Formula; Space group; Functional; Calculated bandgap energy [eV]
cubic Cl₆Cs₂GeZn; Fm3̄m; HSE06; 2.8
trigonal Ca₂F₆Sr; P3̄1m; HSE06; 8.8